Simulation summary

1. cation-codoped polar orthorhombic HfO₂ containing Lu (12.5% of cation sites) and Nb (12.5% of cation sites), stress-free, one quasi-random Hf24Lu4Nb4O64 cell, single domain, axis 1 the long one and 3 along the polarization as counted from fluorite: LDA (remark: not checked against measurements) stress-form piezoelectric constant (e33) -1.50 C/m², stress-form piezoelectric constant (e31) -1.45 C/m², stress-form piezoelectric constant (e32) -1.42 C/m², stress-form piezoelectric constant (e15) -0.20 C/m², stress-form piezoelectric constant (e24) 0.78 C/m²
2. wz-Ga₀.₇₅Sc₀.₂₅N with a cation-site In concentration of 4.17%, stress-free, one quasi-random Ga34Sc12In2N48 cell, single domain: GGA-PBEsol (remark: not checked against measurements) stress-form piezoelectric constant (e33) 1.48 C/m², stress-form piezoelectric constant (e31) -0.51 C/m², stress-form piezoelectric constant (e15) -0.28 C/m², effective piezoelectric stress coefficient e31,f of a clamped film -1.19 C/m²
3. wurtzite AlN with Mg on 25% of the cation sites and W on 8.33% of the cation sites, stress-free, one quasi-random Al32Mg12W4N48 cell, single domain: LDA (remark: not checked against measurements; the gap is narrow, which makes responses unsure) stress-form piezoelectric constant (e33) 2.07 C/m², stress-form piezoelectric constant (e31) -0.59 C/m², stress-form piezoelectric constant (e15) -0.33 C/m², effective piezoelectric stress coefficient e31,f of a clamped film -1.57 C/m²
4. wurtzite AlN with Sc on 41.7% of the cation sites, with the dopants filling whole columns along c, stress-free, Al28Sc20N48 cell, single domain: r²SCAN stress-form piezoelectric constant (e33) 2.83 C/m², stress-form piezoelectric constant (e31) -0.77 C/m², stress-form piezoelectric constant (e15) -0.21 C/m², effective piezoelectric stress coefficient e31,f of a clamped film -2.78 C/m²
5. cation-codoped polar orthorhombic ZrO₂ containing Ba (6.25% of cation sites) and W (6.25% of cation sites), stress-free, one quasi-random Zr28Ba2W2O64 cell, single domain, axis 1 the long one and 3 along the polarization as counted from fluorite: HSE06 (remark: not checked against measurements; the polar phase is strongly distorted; functionals disagree widely) stress-form piezoelectric constant (e33) -3.21 C/m²
6. cation-codoped polar orthorhombic ZrO₂ containing Sc (12.5% of cation sites) and Nb (12.5% of cation sites), stress-free, one quasi-random Zr24Sc4Nb4O64 cell, single domain, axis 1 the long one and 3 along the polarization as counted from fluorite: HSE06 (remark: not checked against measurements) stress-form piezoelectric constant (e33) -1.64 C/m², stress-form piezoelectric constant (e31) -2.96 C/m², stress-form piezoelectric constant (e32) -2.17 C/m², stress-form piezoelectric constant (e15) -0.52 C/m², stress-form piezoelectric constant (e24) 0.65 C/m²
7. polar orthorhombic (Pca21) ZrO2 with La on 6.25% of the cation sites, Ti on 3.12% of the cation sites and compensating vacancies on 1.56% of the O sites, stress-free, one quasi-random Zr29La2TiO63 cell, single domain, axis 1 the long one and 3 along the polarization as counted from fluorite: GGA-PBEsol (remark: not checked against measurements) stress-form piezoelectric constant (e33) -1.66 C/m², stress-form piezoelectric constant (e31) -1.64 C/m², stress-form piezoelectric constant (e32) -1.89 C/m², stress-form piezoelectric constant (e15) -0.30 C/m², stress-form piezoelectric constant (e24) 0.76 C/m²
8. wurtzite AlN with Lu on 8.33% of the cation sites, (0001) film at +3% biaxial strain, one quasi-random Al44Lu4N48 cell, single domain: LDA (remark: not checked against measurements) stress-form piezoelectric constant (e33) 2.63 C/m², stress-form piezoelectric constant (e31) -0.59 C/m², stress-form piezoelectric constant (e15) -0.15 C/m², effective piezoelectric stress coefficient e31,f of a clamped film -1.90 C/m²